GdLuCo2O6 (Pmc2_1) | DFT-r2SCAN | formation energy: -2.56 eV/atom
Na2CuSb (Cmcm) | HSEsol | formation energy: -0.37 eV/atom
Zr2N2S (P63/mmc) | DFT-HSE06 | formation energy: -1.89 eV/atom
Cs3TlF6 (R-3c) | DFT-r2SCAN | formation energy: -2.65 eV/atom